Simulation summary

Crystal & Case & Method & Remark & Result \\
\hline
antipolar orthorhombic (Pbca) ZrO2 with Ge on 3.12% of the cation sites and Ce on 3.12% of the cation sites & stress-free, one quasi-random Zr30GeCeO64 cell & LDA & not checked against measurements & shortest edge of the pseudocubic cell 4.996 Å; middle edge of the pseudocubic cell 5.036 Å; longest edge of the pseudocubic cell 5.206 Å \\
ZrO2:Sc,V (3.12 and 3.12 cat%, respectively) in the monoclinic P21/c phase & fully relaxed Zr30ScVO64 supercell, one special quasi-random structure & PBEsol & not checked against measurements & shortest edge of the pseudocubic cell 5.119 Å \\
P42/nmc tetragonal HfO2, Ho on 18.8% of cation sites, compensating O vacancies on 4.69% of O sites & fully relaxed Hf26Ho6O61 supercell, one special quasi-random structure & r2SCAN+rVV10 & not checked against measurements; the tetragonal cell is distorted, and is tetragonal only on average; nearer to cubic than to tetragonal & shortest edge of the pseudocubic cell 5.106 Å; middle edge of the pseudocubic cell 5.115 Å; longest edge of the pseudocubic cell 5.138 Å \\
P42/nmc tetragonal Hf0.25Zr0.75O2, La on 12.5% of cation sites, compensating O vacancies on 3.12% of O sites & fully relaxed Zr21Hf7La4O62 supercell, one special quasi-random structure & r2SCAN & not checked against measurements; the tetragonal cell is distorted, and is tetragonal only on average & shortest edge of the pseudocubic cell 5.178 Å; middle edge of the pseudocubic cell 5.194 Å; longest edge of the pseudocubic cell 5.197 Å \\
Y,Nb co-doped antipolar orthorhombic Pbca ZrO2 with 6.25% Y and 6.25% Nb on the cation sites & epitaxially strained to the (001) plane of the polar phase at +2% biaxial strain, in its own lowest-energy orientation, single Zr28Y2Nb2O64 SQS & r2SCAN+rVV10 & not checked against measurements & shortest edge of the pseudocubic cell 4.957 Å; middle edge of the pseudocubic cell 5.170 Å; longest edge of the pseudocubic cell 5.381 Å \\
Pbcn-phase HfO2 supercell with 12.5 Al and 6.25 Si substituents per 100 cation sites and 3.12 charge-compensating vacancies per 100 O sites & fully relaxed Hf26Al4Si2O62 supercell, one special quasi-random structure & PBEsol & not checked against measurements & shortest edge of the pseudocubic cell 4.913 Å; middle edge of the pseudocubic cell 5.071 Å; longest edge of the pseudocubic cell 5.437 Å \\
Si/Ti co-doped tetragonal HfO2 (P42/nmc) with 6.25% Si and 6.25% Ti on the cation sites & fully relaxed Hf28Si2Ti2O64 supercell, one special quasi-random structure & HSE06 & not checked against measurements; the tetragonal cell is distorted, and is tetragonal only on average & shortest edge of the pseudocubic cell 5.013 Å; middle edge of the pseudocubic cell 5.026 Å; longest edge of the pseudocubic cell 5.258 Å \\
HfO2:Sc (Pca2₁, 12.5% cation-site substitution, 3.12% of O sites vacant for charge balance) & epitaxially strained to the (001) plane of the polar phase at 0% biaxial strain, in its own lowest-energy orientation, single Hf28Sc4O62 SQS & LDA & not checked against measurements & shortest edge of the pseudocubic cell 4.986 Å; middle edge of the pseudocubic cell 5.008 Å; longest edge of the pseudocubic cell 5.154 Å \\
vacancy-compensated Ba-doped Hf0.5Zr0.5O2 in the antipolar Pbca structure, 3.12% Ba on cation sites, 1.56% V_O on O sites & epitaxially strained to the (111) plane of the polar phase at +2% biaxial strain, in its own lowest-energy orientation, single Zr16Hf15BaO63 SQS & r2SCAN & not checked against measurements & shortest edge of the pseudocubic cell 5.094 Å; middle edge of the pseudocubic cell 5.151 Å; longest edge of the pseudocubic cell 5.322 Å \\
vacancy-compensated Ca-doped ZrO2 in the antipolar Pbca structure, 6.25% Ca on cation sites, 3.12% V_O on O sites & epitaxially strained to the (001) plane of the polar phase at +2% biaxial strain, in its own lowest-energy orientation, single Zr30Ca2O62 SQS & r2SCAN+rVV10 & not checked against measurements & shortest edge of the pseudocubic cell 4.984 Å; middle edge of the pseudocubic cell 5.193 Å; longest edge of the pseudocubic cell 5.325 Å \\
antipolar orthorhombic (Pbca) Hf0.25Zr0.75O2 with Ti on 3.12% of the cation sites & stress-free, one quasi-random Zr24Hf7TiO64 cell & r2SCAN & not checked against measurements & shortest edge of the pseudocubic cell 5.026 Å; middle edge of the pseudocubic cell 5.082 Å; longest edge of the pseudocubic cell 5.252 Å \\
vacancy-compensated Ca-doped Hf0.5Zr0.5O2 in the antipolar Pbca structure, 6.25% Ca on cation sites, 3.12% V_O on O sites & epitaxially strained to the (001) plane of the polar phase at +2% biaxial strain, in its own lowest-energy orientation, single Hf15Zr15Ca2O62 SQS & r2SCAN & not checked against measurements & shortest edge of the pseudocubic cell 4.965 Å; middle edge of the pseudocubic cell 5.158 Å; longest edge of the pseudocubic cell 5.378 Å \\